Calculated properties

formula & symmetry & case & method & vacuum work function [eV] \\
\hline
Ta2Si & I4/mcm & (211)-oriented surface & DFT (r2SCAN) & 4.39 \\
Ti2In & P-3m1 & (01-12) surface & DFT (r2SCAN) & 4.20 \\
FeCo2B & Pnma & (120) surface & DFT (r2SCAN) & 4.49 \\
MnCoB3 & Cmcm & (101) surface & DFT (r2SCAN) & 4.90 \\
LaRh2B2C & I4/mmm & (110)-oriented surface & DFT (r2SCAN) & 3.51 \\
Mn2FeB2 & Cmmm & (111) surface & DFT (r2SCAN) & 4.61 \\
MnCo5Ga2 & I4/mmm & (101)-oriented surface & DFT (r2SCAN) & 4.31 \\
Mn5Co2 & C2/m & (20-3)-oriented surface & DFT (r2SCAN) & 3.71 \\
CaNi3Zn2 & Cmmm & (201) surface, no spin & DFT (r2SCAN) & 3.89 \\
Ti3C & Immm & (010)-oriented surface & DFT (r2SCAN) & 3.59 \\
TiCoPt & Cmcm & (101)-oriented surface & DFT (r2SCAN) & 3.91 \\
LaRhHg & P-62m & (10-11)-oriented surface & DFT (r2SCAN) & 3.07 \\
La3Ge2Si2 & C2/m & (40-1) surface & DFT (r2SCAN) & 3.32 \\
Ta2CoB2 & P4/mbm & (210)-oriented surface & DFT (r2SCAN) & 4.75 \\
TiZn2Sn & P4/mmm & (221) surface & DFT (r2SCAN) & 4.20 \\
TiBe & Pm-3m & (310)-oriented surface & DFT (r2SCAN) & 3.87 \\